Computed values

LDA predicts that CuAl2-type Mo₂B has a DOS within ~0.2 eV of EF of 0.685 states/eV per atom. GGA-PBEsol predicts that Sc₂Ni₂Zn [No. 71] (at 4 GPa) has a DOS within ~0.2 eV of EF of 0.618 states/eV per atom. SCAN+rVV10 predicts that CaLa₂TiP₄ [No. 10] (using the CaY₂TiP₄ cell parameters) has a DOS within ~0.2 eV of EF of 0.171 states/eV per atom. r²SCAN predicts that FeRhNi₄ [No. 38] (+2% (001) biaxial strain) has a DOS within ~0.2 eV of EF of 0.781 states/eV per atom, a degree of spin polarisation around EF of -68.99 % and a highest spin moment of any atom of 3.133 Bohr magnetons.